DFT results

At the GGA-PBEsol level, the H(i)^{0} defect in Ti10CuSb5 [C2, No. 5] (32-atom simulation cell, with respect to the elemental phases) shows a defect formation energy of -0.48 eV.

At the rev-vdW-DF2 level, the Ga(Al) defect (10-fold site) in ScV4Al8 [I4/mmm, No. 139] (1 in every 16 substituted) (remark: doubtful: it includes the strain energy of another functional's geometry) shows a substitution energy of -0.03 eV.

According to GGA-PBEsol, Hf4Ru5Sn [P4/mmm, No. 123] (remark: without LO-TO splitting) has a top optical phonon of 225 cm-1.

At the GGA-PBEsol level, Si substituting for As (site 1 of 2) in Ca8As5P [I-4] (1 in 10) shows a density of states within about 0.4 eV of the Fermi level of 0.507 states/eV per atom.

According to PET-MAD-S 1.6 (machine-learned potential), K2PdS2 [Cmc21] has a bulk modulus of 36 GPa.

At the r²SCAN level, MgNi6AsP3 [Amm2, No. 38] shows a density of states within about 0.4 eV of the Fermi level of 0.502 states/eV per atom and an energy of mixing from MgNi6As4 and MgNi6P4 in the P-6m2 structure of -2.674 meV/atom.

At the DD-r2SCANH level, the Ir(Cd) defect in wurtzite CdTe [P6_3mc, No. 186] (1 in every 18 substituted) shows a net spin moment of the cell of 3 μB and a largest spin moment on one atom of 1.640 μB.

At the MS0 level, a (0001) slab of Ta5Mo2 (parent-cubic {111} orientation, thickness of about 13 Å, with replacement of the outermost tantalum by vanadium) shows a density of states within about 0.2 eV of the Fermi level of 0.920 states/eV per atom, a spin polarisation near the Fermi level of 12.47 % and a largest spin moment on one atom of 2.047 μB.

According to GGA-PBEsol, Sc5CN4 [I4/m] has a density of states within about 0.2 eV of the Fermi level of 0.306 states/eV per atom, a shear modulus (Hill average) of 139.1 GPa, a Young's modulus (Hill average) of 339.2 GPa, an elastic constant C11 of 381.4 GPa, an elastic constant C12 of 108.8 GPa and an elastic constant C13 of 109.9 GPa.

At the r2SCAN+rVV10 level, Pt7Ni2(11-20) surface [P-31m, No. 162] (9.4 Å slab) shows a density of states within about 0.2 eV of the Fermi level of 0.908 states/eV per atom, a spin polarisation near the Fermi level of -23.99 % and a largest spin moment on one atom of 1.297 μB.

According to RPA@r2SCAN, Ta2Mn2NbNi [C2/m] has an energy of mixing from Ta2Nb3Ni and Ta2Mn3Ni in the R-3m structure of 27.61 meV/atom.

According to HSE06+D3(BJ), IrPt2S6 [C2/m, No. 12] has a theoretical band gap of 0.00 eV.

At the SevenNet-0 (machine-learned potential) level, Co2AuCuSn4 [P-3m1] shows a bulk modulus of 98 GPa.

According to r²SCAN, a neutral Hf vacancy in HfFeIr2Co2Ga2 [P-4m2] (32-atom cell) has a density of states within about 0.4 eV of the Fermi level of 0.327 states/eV per atom, a spin polarisation near the Fermi level of -14.52 %, a net spin moment of the cell of 20.45 μB and a largest spin moment on one atom of 2.958 μB.

According to GGA-PBEsol, Pt5PdAg2 [Fmmm, No. 69] (remark: doubtful: it relaxed to a cell whose proportions differ from the given one's by over 8%) has a volume of 15.3 Å³/atom.

According to GGA-PBEsol, a (110) slab of CaLaZnIn (t ≈ 8 Å, outermost Ca atoms replaced with Ba) (remark: doubtful) has a density of states within about 0.2 eV of the Fermi level of 0.702 states/eV per atom.